{"formula": "adsorbate-free Ru(0001)", "case": "one impact of a neutral 35 eV Ar atom, 0° off normal, aimed 0.1 Å from the uppermost Ru, initial line of flight 0.10 Å from top Ru and 1.48 Å from Ru at depth 2.0 Å, T_sub = 0 K", "xc": "r²SCAN molecular dynamics", "remark": "one trajectory, not a mean", "Ar projectile depth at deepest penetration (from the topmost host atom, positive downward) [angstrom]": -1.28, "projectile–Ru distance of closest approach [angstrom]": 1.40, "energy of the most energetic Ru recoil in the target [eV]": 22.12}
{"formula": "fluorinated monoclinic HfO2(-111), with 18.3 F per nm², after adding 6.1 HF per nm²", "case": "one impact of a neutral 25 eV Ar atom, perpendicular impact, aimed 1.12 Å laterally from a H atom lying 2.2 Å beneath the top and 0.58 Å from an O atom 2.9 Å beneath the top, 0 K slab", "xc": "r²SCAN molecular dynamics", "remark": "one trajectory, not a mean", "Ar projectile depth at deepest penetration (from the topmost host atom, positive downward) [angstrom]": 2.63, "projectile–F distance of closest approach [angstrom]": 2.09, "projectile–H distance of closest approach [angstrom]": 1.64, "projectile–Hf distance of closest approach [angstrom]": 2.01, "projectile–O distance of closest approach [angstrom]": 1.72}
{"formula": "initially clean buckled-dimer Si(100)-p(2×2) with 13.5 F atoms added per nm²", "case": "one impact of a neutral 15 eV Ar atom, normal incidence, impact parameter 0.72 Å to F (1.0 Å above the top) and 1.81 Å to Si (0.2 Å below the top), slab at 0 K", "xc": "PBEsol molecular dynamics", "remark": "not checked against measurements; one trajectory, not a mean", "Ar projectile depth at deepest penetration (from the topmost host atom, positive downward) [angstrom]": -1.18, "E_recoil,max (slab atoms) [eV]": 4.66}
{"formula": "bare Si0.5Ge0.5(100), with buckled dimers (p(2×2))", "case": "one impact of a neutral 50 eV Ar atom, incident along the normal, aimed at a point 0.1 Å from the highest Si atom, on a line that passes 0.10 Å from Si 0.9 Å below the top and 1.97 Å from Ge 3.1 Å below the top, slab at 0 K", "xc": "r²SCAN molecular dynamics", "remark": "the slab is thin for this impact; one trajectory, not a mean", "Ar projectile depth at deepest penetration (from the topmost host atom, positive downward) [angstrom]": 0.35}